Simulation summary

We ran PBEsol on HSE06 geometries on N on O's site next to Y on Al's site in α-Al2O3 [R-3c] (charge 0, spin 1/2, about C1 symmetry, nucleus: Al with 5 O at 1.83 to 1.99 Å and 1 N at 1.92 Å, 1.92 Å from the atom with the most spin) (remark: the isotropic part lacks core polarization) and found that its ²⁷Al isotropic hyperfine coupling constant is -23.8 MHz and its axial part b of the aluminum-27 hyperfine interaction (A∥ = A$_{iso}$ + 2b) is 1.21 MHz.
When B on Al's site next to interstitial H in wurtzite AlN [P63mc] (charge 0, spin 1/2, about Cs symmetry, nucleus: Al with 4 N at 1.88 to 1.92 Å and 1 B at 2.46 Å, 2.46 Å from the atom with the most spin, mean of 2 alike) is calculated with HSE06 (remark: this charge is never the stable one; the isotropic part lacks core polarization), the ²⁷Al isotropic hyperfine coupling constant is -9.16 MHz and the axial part b of the aluminum-27 hyperfine interaction (A∥ = A$_{iso}$ + 2b) is 4.83 MHz.